Calculations on B_Si in β-Si₃N₄ (charge 0, spin 1/2, about Cs symmetry, nucleus: N with 1 B at 1.58 Å and 2 Si at 1.73 Å, 2.64 Å from the atom with the most spin, mean of 2 alike) with r2SCAN on HSE06 geometries (remark: in a test radical the isotropic part was over 25% off the all-electron value) yield an isotropic ¹⁴N hyperfine coupling a of 2.34 MHz and an axial ¹⁴N hyperfine coupling b (A∥ = a + 2b) of 1.50 MHz.